Simulation summary

## O6 Sn1 Sr2 Ti1 (Fm-3m, cubic), +1% (001) biaxial strain
DFT-PBEsol results
density: 5.684 g/cm³
mean distance to the nearest neighbour: 2.131 Å
shortest distance from Ti to its first shell of neighbours: 1.928 Å
longest distance from Ti to its first shell of neighbours: 1.962 Å
strain normal to the (001) plane: -0.582 %

## Mo1 S8 W1 Zr2 (Pm, monoclinic), +2% (001) biaxial strain
GFN1-xTB (tight binding) results
remark: doubtful: it relaxed to a cell whose proportions differ from the given one's by over 8%
volume: 20 Å³ per atom

## Fe6GaSn (P4/mmm)
SevenNet-0 (machine-learned potential) results
bulk modulus: 154 GPa

## Sn2 Zr1 (Fddd, orthorhombic)
DFT-PBE results
calculated band gap: 0.0 eV

## Co5 Cu3 (Fmm2, orthorhombic), -0.5% (010) biaxial strain
DFT (LDA) results
density of states within about 0.2 eV of the Fermi level: 1.032 states/eV per atom
spin polarisation near the Fermi level: -65.14 %
largest spin moment on one atom: 1.475 μB

## Al2 Ga1 In1 O6 (Cm, monoclinic), +3% (010) biaxial strain
DFT (LDA) results
calculated band gap: 2.2 eV

## Mo2 Nb1 Si8 Zr1 (Amm2, orthorhombic)
DFT-PBEsol results
energy of formation: -0.4 eV per atom

## hexagonal GaP, +1.6% [11-20] uniaxial strain
PW91 results
hole mass (harmonic mean over directions): 0.258 m_e
experiment: unstrained GaP (sphalerite, F-43m): hole mass 0.67 m_e